Ba3ReN4I [#140] was studied in DFT (r2SCAN), where its atomic volume equals 23.1 Å^3/atom.
Within r2SCAN+rVV10, Rb2TlF3 [#139] is found to have an atomic volume of 21.5 Å^3/atom.
Within DFT (r2SCAN), KGaSnO4 [#11] is found to have an atomic volume of 14.8 Å^3/atom.
Within r2SCAN+rVV10, RbK2Ba2Bi3 [#121] is found to have an atomic volume of 43.5 Å^3/atom.